compound, symmetry, system, method, surface energy [J/m²]
anti-CdCl2-type Y₂C (11-20) surface, -, 8.9 Å film, r2SCAN meta-GGA, 1.44
monoclinic Ga₂Al₂P₃As (010) surface, "Cm, monoclinic", 7.9 Å film, DFT (PBE), 0.76